Calculated properties

- hexagonal Cr2LiAs3 (No. 193): DFT (PBE) ρ 5.57 g cm⁻³, energy above the convex hull of competing phases 63 meV/atom, cohesion energy 3.36 eV per atom, DOS at the Fermi level 0.47 per eV per atom